Simulation summary

| compound | symmetry | theory | computed smallest direct band-gap energy E_g,dir [eV] |
|---|---|---|---|
| SiC2N2O6F6 | P-3m1 | HSE | 4.72 |